Calculated properties

As$_4$GaIn$_5$PSb in Cm | DFT-PBE | mixing enthalpy with respect to Cm In$_5$GaPSb$_5$ and Cm In$_5$GaPAs$_5$: 15.21 meV per atom